Simulation summary

compound, space group, case, functional, remark, result, observed
calcium strontium orthosilicate (SrCaSiO4), "P2_1/m, no. 11", "neutral lithium at an interstitial site, 28-atom cell, chemical potentials of the pure elements", DFT (r2SCAN), -, defect formation enthalpy ΔH_f 1.57 eV, -
gallium oxide (Ga2O3), "Pbcn, no. 60", -, HISS, -, calculated E_g^dir 5.623 eV, "Ga2O3 (β, C2/m): smallest direct gap 4.9 eV (ARPES)"
Nb2AsP, "C2, no. 5", "neutral vacancy on the niobium sublattice (site 2 of 4), 36-atom supercell", hybrid DFT (HSE06), -, calculated energy gap between occupied and unoccupied states 0.000 eV, -
Hf2NiP, P21/m, "(010) surface, 3.6 Å film", DFT-LDA, doubtful: it includes the strain energy of another functional's geometry, specific surface energy 2.71 J m-2, -
Mo4W2NbTa2, "C2/m, no. 12", "(100) face, slab thickness = 6.4 Å", DFT (PBEsol), -, work function φ 4.38 eV, -
Al4Fe5Si, "P4/mmm, no. 123", -, hybrid DFT (HSE06), -, mean density of states in a window of roughly ±0.2 eV centred on E_F 0.139 states/eV per atom; spin polarization near E_F -9.99 %; highest spin moment of any atom 1.306 μ_B, -
Pd3Sc2Mg, "P-3m1, no. 164", "(10-10) face, slab thickness = 4.0 Å", DFT (PBEsol), -, mean density of states in a window of roughly ±0.2 eV centred on E_F 0.600 states/eV per atom, -
CaBaGeS4, "P2_1/m, no. 11", -, hybrid DFT (HSE06), -, calculated largest energy gap near the Fermi level 3.463 eV; calculated energy gap between occupied and unoccupied states 3.463 eV, -